DFT results

[PBEsol+DMFT] La2NiZrO6 (R-3, rhombohedral) (remark: not the ground state): maximum dynamically screened moment of a d shell in the paramagnetic state = 1.865 μ_B, instantaneous d-shell moment (maximum over sites) = 1.906 μ_B
[PBEsol+DMFT] MgTi2O4 (Cmcm, orthorhombic), -3% biaxial strain in the (001) plane: maximum dynamically screened moment of a d shell in the paramagnetic state = 0.170 μ_B, instantaneous d-shell moment (maximum over sites) = 1.346 μ_B, quasi-particle mass in units of the bare band mass = 1.362
[PBEsol0] Na2AgF3 (P-3m1, trigonal): theoretical Eg = 4.4 eV
[PBEsol] AuNiPd2 (P3m1): enthalpy of formation = 0.1 eV per atom
[MS1] Ti2MnPt2CuAl2 (P-4m2, tetragonal): mean density of states in a window of roughly ±0.2 eV centred on EF = 0.258 states/eV per atom
[PBEsol] Cs2Ag2HfSe4 (C222, orthorhombic): conduction-band effective mass = 0.30 m_e
[r2SCAN] MgLaNi2In2 (P-3m1, trigonal): crystal density = 6.827 g/cm3, average distance from each atom to its closest neighbor = 2.769 Å, cell parameter a = 4.473 Å, length of lattice vector c = 7.164 Å, mean bond length between the In site and its 4 nearest neighbours = 2.624 Å
[LDA] MnRh2Cd4 (P4/mmm, tetragonal) (remark: doubtful: it includes the strain energy of another functional's geometry): enthalpy of formation = 0.2 eV per atom
[HSE06] CdZn5SSe5 (P3m1, trigonal), -0.8% uniaxial strain along [11-20]: cell parameter a = 4.044 Å, length of lattice vector c = 19.94 Å, crystal density = 5.120 g/cm3, average distance from each atom to its closest neighbor = 2.451 Å, shortest Se nearest-neighbour distance = 2.468 Å, maximum first-shell Se–neighbour separation r_max = 2.652 Å
[HSE06] LaAu2Cu2 (I4/mmm, tetragonal): lowest zone-center optical phonon frequency (negative if imaginary) = 47.55 cm^-1
[PBEsol] Nb2WTa5 (Imm2, orthorhombic): mean density of states in a window of roughly ±0.2 eV centred on EF = 1.186 states/eV per atom
[RPA@r2SCAN] V6MnCo (Pm-3, cubic): enthalpy of formation = -0.1 eV per atom